Simulation summary

Q: What does LAK ΔSCF on r²SCAN geometries give for a Ta atom (bonded to 5 O at 1.83 to 2.14 Å; 2.4 Å from the defect's centre; 3.3 Å into the amorphous Ta2O5 from the electrode's outer plane) at an O vacancy (1.9 Å into the amorphous Ta2O5 from the electrode's outer plane) in a stack of amorphous Ta₂O₅ layer between (001)-oriented TiN electrodes with an additional 5.2 oxygen atoms per square nanometre (remark: atoms' shifts narrowly missed their lab check; one small model of the interface; a lower structure may be missing; a final state screened by an electron from the metal, up to 1 eV under the poorly screened one; the oxide's binding energies are probably too high)?
A: The difference of the Ta 4f binding energy from that of gaseous TaF5 (the solid's counted from the Fermi level, and the gas's from the vacuum level) is -10.13 eV.

Task: estimate the r²SCAN ΔSCF on r²SCAN+rVV10 geometries result for a Cl atom (in C2H5Cl3Ta; bonded to Ta; accepting an H bond from O; one of 3 alike) of the adsorbed product of the step O-TaCl4* + BEt3 → O-TaEtCl3* + BEt2Cl (earlier: TaCl5 binds at O-H and loses Cl as HCl) on α-cristobalite SiO2(101) with 4.9 single silanols per nm² (coverage 0.61 per nm²) (remark: not checked against measurements; the product may have lower forms).
Answer: core-level Cl 2p3/2 binding-energy shift (relative to Cl bonded to Ta in gaseous TaCl5, a mean over 5 such atoms) -1.04 eV, initial-state part of the Cl 2p3/2 shift (relative to Cl bonded to Ta in gaseous TaCl5, a mean over 5 such atoms) -0.44 eV and final-state (screening) part of the Cl 2p3/2 shift (relative to Cl bonded to Ta in gaseous TaCl5, a mean over 5 such atoms) -0.60 eV

Q: What does RPBE//r²SCAN+rVV10 give for the reaction O-La(C5H5)2* + H2O → O-La(C5H5)(OH)* + CpH (co-reactant's ligand exchange; following O-H* + LaCp3 → O-La(C5H5)2* + CpH; the grafted La is bonded to one O and two OH of the surface) on hydroxylated (0001) slab of hexagonal La₂O₃ bearing 10.0 OH per square nanometer of surface (surface supercell of 1.20 nm²) (remark: r2SCAN+rVV10 missed its lab check on barriers; the barrier may be largely the molecule's release from another site; the reference surface relaxed to a lower form; the surface rearranged as it relaxed)?
A: The activation barrier (from the adsorbed state) is 0.70 eV, the transition-state energy (relative to the separated reactants) is 0.34 eV, the reverse barrier (from the adsorbed products) is 0.55 eV and the overall barrier (largest rise from any state to a later one, desorption included) is 0.70 eV.

Q: What does r²SCAN+rVV10//rev-vdW-DF2 give for Al(N(CH3)2)2(CH3O) adsorbed on Al-terminated D023-ZrAl3(110) (remark: the same calculation in rev-vdW-DF2 missed its lab check)?
A: The adsorption energy (negative if bound) is -3.66 eV and the formation energy (against Al(s), CH4(g), NH3(g), H2O(g) and H2(g)) is 0.69 eV.

Q: What does ωB97M-V/SMD//B3LYP-D4 give for HF₂⁻/NH₄⁺ etching of the Si-H bond of SiH₃-H in water (associative route in 1 M pre-associated etchant with 3 extra explicit solvent waters) (remark: this method missed its lab check)?
A: The Gibbs energy barrier at 25 °C (largest rise from the reactants or any minimum reached first) is 71.8 kJ/mol and the log10 of the Eyring rate per bond in s⁻¹ (25 °C, 1 mol/L of preassociated etchant) is 0.2.

Task: estimate the B3LYP-D4/C-PCM result for the intermediate in the aqueous cleavage of the Si-O bond of SiH3-OH by water (helped by H3PO4) (3 further explicit waters, etchant at 1 mol/L, associative path; at this point: adduct).
Answer: Si-O distance (bond to the leaving group) 1.957 Å

Task: estimate the ωB97X-D3(BJ) result for gaseous Co(CO)2(NO)(PMe3) (name: dicarbonyl(nitrosyl)(trimethylphosphine)cobalt).
Answer: Co-C distance (center to ligand) 1.818 Å, Co-N distance 1.678 Å, Co-P distance 2.206 Å, C-Co-C angle 104 degrees, smallest C-Co-N angle 120 degrees and largest C-Co-N angle 121 degrees

Task: estimate the r²SCAN-D4//ωB97X-D3(BJ) result for the gas-phase oxidative addition Rh(MeCp) + CH3OH → RhH(CH3O)(MeCp) (remark: the same calculation in ωB97M-V missed its lab check on transition metals' reaction enthalpies).
Answer: reaction enthalpy at 298 K -169.1 kJ/mol

Q: What does ωB97M-V/C-PCM//B3LYP-D4 give for Si-Si bond cleavage in SiF₃-SiH(SiH₃)₂ (a cluster model of silicon) by HF₂⁻ in aqueous solution (1 M etchant, 3 more waters treated explicitly, associative channel) (remark: this method missed its lab check)?
A: The Gibbs energy barrier at 25 °C (largest rise from the reactants or any minimum reached first) is 52.5 kJ/mol and the log10 of the Eyring rate per bond in s⁻¹ (25 °C, 1 mol/L of etchant) is 3.6.

Task: estimate the DD-r²SCAN result for the N–Y complex (N_O–Y_Zr) in ordered Hf₀.₅Zr₀.₅O₂ (space group No. 7) (ordered alloy, ground-state structure in each charge state) (remark: not checked against measurements).
Answer: transition level above valence band (+1/0) 2.39 eV, pressure coefficient of the transition level's height above the valence band (+1/0) -8 meV/GPa and pressure coefficient of the transition level's depth below the conduction band (+1/0) 21 meV/GPa

Q: What does r²SCAN+rVV10 give for the removal of one surface atom as Au(g) on initially clean Au(100) after adsorption of 5.9 H atoms per nm² (cell area 1.34 nm²) (remark: not checked against measurements; an upper bound)?
A: The removal energy (at the easiest site found, with any ligands taken from the surface) is 4.44 eV.

Q: What does optB86b-vdW on r²SCAN geometries give for Fe on Zr's site in Zr (space group P63/mmc) (remark: not checked against measurements)?
A: The solution energy (against bulk Fe) is 0.98 eV.

Q: What does r²SCAN on HSE06 geometries give for the Cl–F complex (Cl_O–F_O) in α-aluminum oxide (space group No. 167) (charge +1, spin 1/2, about C1 symmetry, nucleus: O with 4 Al at 1.87 to 1.99 Å, 3.9 Å from the atom with the most spin) (remark: this charge is never the stable one; the sign means little, as η is near 1)?
A: The quadrupole coupling eQVzz/h of ¹⁷O is 2.52 MHz.

Q: What does ωB97X-D3(BJ) give for the transition state of the gas-phase protolysis ZrCl2F2 + HF → ZrClF3 + HCl (singlet path)?
A: The magnitude of the imaginary frequency is 466 cm-1 and the total Hirshfeld charge on the first reactant's atoms is 0.05 e.

Task: estimate the rev-vdW-DF2 result for the transition state for C penetration into the Ru(101̄1) surface (between the most stable absorbed states of C at depths ≤ 2.15 Å and 2.15–4.3 Å, at 1.5 atoms/nm²).
Answer: height of C above the clean surface's top atoms -3.41 Å, distance from C to the nearest Ru 1.84 Å and Bader charge of C -0.63 e

Task: estimate the r²SCAN+rVV10//rev-vdW-DF2 result for the reaction Al(CH3CH(CH2)CH3)(dmap)* → Al(CH3CH(CH2)CH3)* + dmap* on Al-terminated Ni2Al3(10-11) (dmap: 1-dimethylamino-2-propoxide) (remark: this method puts whole depositions too far uphill).
Answer: reaction energy (each species adsorbed separately) -0.20 eV

Q: What does PBEsol give for amorphous Ir₃₅Ta₆₅ (a-Ir₃₅Ta₆₅) (melted and then quenched) (remark: not fully relaxed; a learned potential made the glass)?
A: The density of states at the Fermi level is 0.76 states/(eV atom).

Q: What does HSE06 give for the Te–vacancy complex (Te_P–V_P) in gallium(III) phosphide (GaP) (charge state +1, total spin 1/2, approximate point group C1) (remark: this charge is never the stable one)?
A: The net spin on all the Ga atoms is 0.67 electrons, the net spin on all the P atoms is 0.32 electrons and the net spin on all the Te atoms is 0.01 electrons.

Task: estimate the r2SCAN result for the (100) surface plane of boron phosphide (BP) (space group No. 216) (B-terminated side of a relaxed P/B-terminated slab, 18.1 Å thick, 1×1 surface cell, interlayer spacing 1.13 Å at the cut, B atom 2.09 Å beneath the outermost atom) (remark: may depend on the slab's thickness).
Answer: outward displacement from the bulk site -0.02 Å, lateral displacement from the bulk site 0.07 Å, Bader charge 0.44 e and shortest B-B distance 1.74 Å

Task: estimate the RPBE//rev-vdW-DF2 result for cleavage of oxygen from surface-bound CH₂C(O)CHCC, with CH₂CCHCC and O both staying adsorbed, on NiAl(100) terminated by aluminum (remark: no saddle was found on the path).
Answer: energy of the proposed path's top above the adsorbed reactant 0.72 eV

Task: estimate the HSE06 on r²SCAN geometries result for an In atom (bonded to 5 O; 3.62 Å from the defect) at an O vacancy holding one H (charge +1; as H on metal; the missing O was bonded to 1 In, 1 Ga and 1 Zn; nearest metals Ga at 1.7 Å, Zn at 1.8 Å, In at 2.3 Å, Zn at 3.4 Å and In at 3.5 Å) in amorphous oxide with a metal composition of In:Ga:Zn = 5:1:3 (remark: such values missed their lab check, which had only other elements; a learned potential made the glass; the sign means little, as η is near 1).
Answer: quadrupole coupling C_Q of ¹¹⁵In -343 MHz

Q: What does r2SCAN give for a Ga atom (bonded to 5 O; 3.59 Å from the defect) at an O vacancy (charge +2; the missing O was bonded to 1 In, 1 Ga and 1 Zn; nearest metals Ga at 2.4 Å, In at 2.5 Å, Zn at 2.6 Å, Ga at 2.8 Å and Zn at 3.3 Å) in amorphous InGaZnO4 of low density (5.24 g/cm³) (remark: such values missed their lab check; a learned potential made the glass)?
A: The quadrupole coupling C_Q of ⁷¹Ga is -18.7 MHz and the field-gradient asymmetry η is 0.52.

Task: estimate the r2SCAN result for an O atom (bonded to 1 In and 4 Zn; 3.24 Å from the defect) at an O vacancy with one H 2.4 Å away (charge -1; as H on metal; the missing O was bonded to 1 In and 3 Zn; the metals nearest to the vacant site are In at 1.7 Å, Zn at 1.8 Å, Zn at 2.0 Å, Zn at 2.3 Å and In at 3.3 Å) in amorphous oxide of In and Zn in the atomic ratio 1:3 (remark: not checked against measurements; a learned potential made the glass; it may ionize in a larger cell; metals trap two of the electrons, and in HSE06 such forms are almost never as stable as charge +1; without the cell's charged background, about 0.2 eV higher per unit of positive charge; with the core hole its sign may differ).
Answer: initial-state O 1s binding-energy shift (relative to its element's mean in the defect-free film) 0.17 eV and initial-state O 1s binding-energy shift (relative to the same atom without the defect) 0.02 eV

Task: estimate the LAK ΔSCF on r²SCAN geometries result for an In atom (with a share of the trapped electrons; neighbours O at 2.12, 2.19, 2.25 and 2.57 Å; nearest metal In at 2.81 Å; 5.16 Å from the defect) at interstitial H (charge -1; as a hydroxyl; nearest metals Ga at 2.4 Å, In at 2.6 Å, Ga at 2.8 Å, In at 3.0 Å and In at 3.1 Å) in amorphous In-Ga oxide (In:Ga = 2:1) (remark: not checked against measurements; a learned potential made the glass; metals trap two of the electrons, and in HSE06 such forms are almost never as stable as charge +1; without the cell's charged background, about 0.2 eV higher per unit of positive charge).
Answer: core-level In 3d binding-energy shift (relative to its element's mean in the defect-free film) -0.50 eV

Task: estimate the PBEsol on HSE06 geometries result for substitutional Re on the Si site (Re_Si) in 4H-silicon carbide (4H polytype, charge 0, spin 1/2, on the hexagonal site of Si, about Cs symmetry, nucleus: Si with 4 C at 1.88 to 1.90 Å, 3.12 Å from the atom with the most spin, mean of 2 alike) (remark: a mean over unlike nuclei or directions).
Answer: net spin on the atom (in its Voronoi cell) 0.008 electrons

Q: What does HSE06 give for N on O's site in WO3 (space group P21/c) (on the 4e site with 2 W neighbours at a mean 1.97 Å) (remark: the host's gap is unsure; not checked against measurements)?
A: The transition level above valence band (+5/-1) is 1.93 eV and the transition level below conduction band (+5/-1) is 1.23 eV.

Task: estimate the HSE06 on r²SCAN geometries result for an In atom (bonded to 4 O; to 5 O without the defect; 2.02 Å from the defect) at an O vacancy (charge 0; the missing O was bonded to 4 In; nearest metals In at 1.6 Å, In at 1.9 Å, In at 2.0 Å, In at 2.7 Å and In at 3.6 Å) in amorphous oxide with a metal composition of In:Ga:Zn = 4:1:1 (remark: such values missed their lab check, which had only other elements; a learned potential made the glass).
Answer: quadrupole coupling C_Q of ¹¹⁵In 173 MHz

Task: estimate the HSE06 result for C on O's site next to Zr on Hf's site in HfO2 (space group Pca21) (charge +1, spin 1/2, on the O site with 4 Hf at a mean 2.18 Å, about C1 symmetry, nucleus: O with 3 Hf at 2.04 to 2.15 Å, 2.72 Å from the atom with the most spin) (remark: the electron may be partly the host's own).
Answer: principal ¹⁷O hyperfine value (smallest in size) -4.86 MHz, principal ¹⁷O hyperfine value (middle in size) -4.97 MHz, principal ¹⁷O hyperfine value (largest in size) -21.2 MHz and core-polarization part of the isotropic ¹⁷O hyperfine coupling 4.19 MHz

Q: What does ωB97M-V/C-PCM//B3LYP-D4 give for the aqueous Ti(OH)₃-OTi(OH)₃ + OH⁻ reaction (Ti–O cleavage, TiO₂ cluster model) (6 additional explicit water molecules, 1 M etchant, hydrolysis) (remark: this method missed its lab check; the change with temperature is unreliable; the metal has fewer neighbors than in many solids, so may react far more easily than its film; the metal may hold too few waters; ωB97M-V's barriers on metals are below measured ones; forms with a further bridge, which can be much lower, were left out)?
A: The log10 of the Eyring rate per bond in s⁻¹ (80 °C, 1 mol/L of etchant) is 7.5.

Task: estimate the PBE0-D3(BJ)//ωB97X-D3(BJ) result for the gas-phase dissociative ionization e⁻ + As(NMe2) → As + NMe2⁺ (rearranged) + 2 e⁻ (remark: not checked against measurements; a ground state's spin is unsure).
Answer: thermochemical threshold energy at 0 K 8.09 eV

Task: estimate the r²SCAN on HSE06 geometries result for substitutional Ga on the Ge site (Ga_Ge) in rutile germania (charge 0, spin 1/2, about Cs symmetry, nucleus: O with 2 Ge at 1.84 to 1.86 Å and 1 Ga at 1.95 Å, 2.75 Å from the atom with the most spin, mean of 2 alike).
Answer: quadrupole coupling eQVzz/h of ¹⁷O 6.74 MHz and net spin on the atom (in its Voronoi cell) 0.030 electrons

Task: estimate the LAK on r²SCAN geometries result for a metal with a share of the trapped electrons at an O vacancy (charge 0) in amorphous In-Ga-Zn oxide (In:Ga:Zn = 2:1:2) (remark: such values missed their lab check, which had only other elements; a learned potential made the glass; some sites may ionize in a larger cell).
Answer: size of the quadrupole coupling C_Q of ¹¹⁵In (mean over the 5 sites where it's bonded to 5 O) 153 MHz